We ran r2SCAN on the (001) monoclinic Mg16 O32 Si1 Ti7 surface (C2, no. 5) (remark: may be polar) and found that its surface energy is 1.94 J/m2.

We ran r2SCAN on the (11-20) hexagonal B1 Ir1 surface (P-6m2, no. 187) and found that its surface energy is 2.27 J/m2.

When the (001) surface of BiSc4Te3 (I4/mmm) is calculated with r²SCAN+rVV10, the surface energy is 0.52 J/m2.

When the (312) tetragonal B1 Ni2 surface (I4/mcm, no. 140) (non-spin-polarized) is calculated with PBEsol, the surface energy is 2.69 J/m2.

We ran r²SCAN+U on the (011) surface of CaFeF5 (P21/c) and found that its surface energy is 0.53 J/m2.

We ran r²SCAN+D4 on the (010) orthorhombic Te5 Zr1 surface (Cmcm, no. 63) and found that its surface energy is 0.11 J/m2.

When the (0001) surface of Ba9Sc2Si6O24 (R-3) is calculated with r2SCAN (remark: may be polar), the surface energy is 0.85 J/m2.

We ran r2SCAN on the (30-31) hexagonal Hf1 Mo1 Ni6 surface (P-6m2, no. 187) (non-spin-polarized) and found that its surface energy is 2.53 J/m2.

We ran r2SCAN on the (20-21) hexagonal Al5 Mn2 surface (P6_3/mmc, no. 194) and found that its surface energy is 1.58 J/m2.

When the (012) monoclinic Ga1 Sn1 Y2 surface (P2_1/m, no. 11) is calculated with PBEsol, the surface energy is 1.09 J/m2.

When the (151) surface of Fe5Co (Cmmm) is calculated with r2SCAN, the surface energy is 2.75 J/m2.

We ran r2SCAN on the (110) tetragonal Al1 Cd1 Zr2 surface (P4/mmm, no. 123) and found that its surface energy is 1.55 J/m2.

When the (0001) hexagonal Ga1 Mg1 Tb1 surface (P-62m, no. 189) is calculated with r²SCAN+rVV10, the surface energy is 1.56 J/m2.

We ran r2SCAN on the (100) monoclinic Al1 Ga3 Zr3 surface (C2/m, no. 12) and found that its surface energy is 1.70 J/m2.

We ran r2SCAN on the (110) surface of YVB4 (Pbam) and found that its surface energy is 2.76 J/m2.

When the (10-11) surface of SmFe4Co (P-6m2) is calculated with r2SCAN, the surface energy is 2.05 J/m2.